DFT results

According to r²SCAN, KHg2InSe4 (space group I222) has a cell volume per atom of 31 Å³ per atom.
At the optB88-vdW level, GeSSe (space group Cc, monoclinic) shows a cell volume per atom of 26 Å³ per atom.
According to GGA-PBEsol, BCCo₂In₂Ni₄ (space group I4/mmm, tetragonal) (on the lattice of Ir2Ni4In2BC) (remark: without LO-TO splitting) has an ω_max(Γ) of 644 cm^-1.
At the GGA-PBEsol level, Ba₂Ge₄Pt₂SbSn (space group Amm2, orthorhombic) shows a formation enthalpy of -0.7 eV atom⁻¹.